First-principles data

PET-OMAD-S (machine-learned potential) run on InSbSeTe2, 2D sheet finished: lowest optical phonon at the zone centre (negative if imaginary) = 33.74 cm⁻¹
PET-OMAD-S (machine-learned potential) run on ordered Ge0.125Si0.875 [Cmm2] finished: lowest optical phonon at the zone centre (negative if imaginary) = 92.50 cm⁻¹
MACE-MPA-0 (machine-learned potential) run on ordered Mg0.4Cd0.2Zn0.4O [Imm2] finished: lowest optical phonon at the zone centre (negative if imaginary) = 62.40 cm⁻¹
WC run on B2AsSb [P3m1] finished: lowest optical phonon at the zone centre (negative if imaginary) = 104.6 cm⁻¹
PBE+D3(BJ) run on t-tellurium, +1.5% [1-100]/[0001] shear strain finished: lowest optical phonon at the zone centre (negative if imaginary) = 81.15 cm⁻¹
MACE-MPA-0 (machine-learned potential) run on ordered LiTa0.5Nb0.5O3 [C2] finished: lowest optical phonon at the zone centre (negative if imaginary) = 41.07 cm⁻¹
PET-MAD-S 1.6 (machine-learned potential) run on AsBiNa6 [P-6m2] finished: lowest optical phonon at the zone centre (negative if imaginary) = 41.68 cm⁻¹
PET-OMat-S (machine-learned potential) run on CdHgSe2 [P3m1] finished: lowest optical phonon at the zone centre (negative if imaginary) = 28.84 cm⁻¹
PBE+D3(BJ) run on InGaS2 [P-6m2], +3% biaxial strain in the (0001) plane (remark: doubtful) finished: lowest optical phonon at the zone centre (negative if imaginary) = 27.07 cm⁻¹
DFT-PBE run on Au2MoO6Ti [P4/mmm] finished: lowest optical phonon at the zone centre (negative if imaginary) = -230.7 cm⁻¹
MACE-MPA-0 (machine-learned potential) run on α-tungsten semicarbide [P-3m1], ε_biax = +1.6% in the (0001) plane, all other strains zero finished: lowest optical phonon at the zone centre (negative if imaginary) = 69.51 cm⁻¹
MACE-MPA-0 (machine-learned potential) run on KLuO6Zr2 [Pmm2] finished: lowest optical phonon at the zone centre (negative if imaginary) = -83.64 cm⁻¹
PET-OMat-S (machine-learned potential) run on CdCuMn2Sb2 [R3m] finished: lowest optical phonon at the zone centre (negative if imaginary) = 52.22 cm⁻¹
DFT-PBEsol run on Ca2SnZrO6 [Fm-3m], at 10 GPa finished: lowest optical phonon at the zone centre (negative if imaginary) = -258.2 cm⁻¹
PET-OMat-S (machine-learned potential) run on Al2CoPt [Pmc2_1] finished: lowest optical phonon at the zone centre (negative if imaginary) = 71.35 cm⁻¹
DFT-PBE run on Pb2ScTaO6 [Pmm2] finished: lowest optical phonon at the zone centre (negative if imaginary) = -77.37 cm⁻¹, mean electronic relative permittivity = 6.155, long-wavelength refractive index (mean over directions) = 2.481; vs measured: Pb2ScTaO6 (perovskite): refractive index = 2.489 (single crystal, at 590 nm, prism critical angle)
SevenNet-l3i5 (machine-learned potential) run on Zn4Te3Se [Pm-3m] finished: lowest optical phonon at the zone centre (negative if imaginary) = -91.13 cm⁻¹
PET-OMat-S (machine-learned potential) run on Ba2Co2F2OS2 [I4/mmm] finished: lowest optical phonon at the zone centre (negative if imaginary) = 71.84 cm⁻¹
DFT-PBEsol run on ordered MgS0.5Se0.5 [R-3m], biaxial ε∥ = -1.2%, (11-20) plane finished: lowest optical phonon at the zone centre (negative if imaginary) = 138.4 cm⁻¹
MACE-MPA-0 (machine-learned potential) run on ErCoAgB2 [I-4m2] finished: lowest optical phonon at the zone centre (negative if imaginary) = 66.48 cm⁻¹
DFT-r2SCAN run on WC-type molybdenum mononitride, uniaxial ε_[1-100] = +2%, ε⊥ = 0 finished: lowest optical phonon at the zone centre (negative if imaginary) = 468.3 cm⁻¹
DFT-r2SCAN run on InGa2Al3N6 [P3m1], -1.6% biaxial strain in the (10-10) plane finished: lowest optical phonon at the zone centre (negative if imaginary) = 68.31 cm⁻¹, mean electronic relative permittivity = 4.996, long-wavelength refractive index (mean over directions) = 2.235
rigid-ion Morse (force field) run on tetragonal rutile stannic oxide, ε_biax = +2% in the (110) plane, all other strains zero finished: lowest optical phonon at the zone centre (negative if imaginary) = 165.2 cm⁻¹
PET-MAD-S 1.6 (machine-learned potential) run on O4TiW [Cmmm] finished: lowest optical phonon at the zone centre (negative if imaginary) = 109.0 cm⁻¹
DFT-PBEsol run on aluminum trifluoride [Pm-3m], uniaxial ε_[001] = +3%, ε⊥ = 0 finished: lowest optical phonon at the zone centre (negative if imaginary) = 214.6 cm⁻¹, mean electronic relative permittivity = 1.915, long-wavelength refractive index (mean over directions) = 1.384, birefringence (extraordinary less ordinary index) = 0.007; vs measured: unstrained AlF3 (R-3c): refractive index = 1.35 (at 500 nm)
SevenNet-l3i5 (machine-learned potential) run on CdMgO6Zn4 [Cm] finished: lowest optical phonon at the zone centre (negative if imaginary) = 63.89 cm⁻¹
PET-OMat-S (machine-learned potential) run on B4Ta3Ti [Pm-3m] finished: lowest optical phonon at the zone centre (negative if imaginary) = 134.4 cm⁻¹
MACE-MPA-0 (machine-learned potential) run on zinc-blende boron monophosphide [F-43m], biaxial ε∥ = -1.5%, (001) plane finished: lowest optical phonon at the zone centre (negative if imaginary) = 498.9 cm⁻¹
PBE+D3(BJ) run on AlBNP [P-6m2], biaxial ε∥ = -1.6%, (0001) plane finished: lowest optical phonon at the zone centre (negative if imaginary) = 52.09 cm⁻¹
SevenNet-0 (machine-learned potential) run on ordered Hf0.75Zr0.25Se2 [P-4m2] finished: lowest optical phonon at the zone centre (negative if imaginary) = 23.36 cm⁻¹
r²SCAN+D4 run on AlBiO3 [R-3], biaxial ε∥ = +2.4%, (0001) plane finished: lowest optical phonon at the zone centre (negative if imaginary) = 110.0 cm⁻¹
MACE-MPA-0 (machine-learned potential) run on Cs6I4O [R-3c] finished: lowest optical phonon at the zone centre (negative if imaginary) = 16.31 cm⁻¹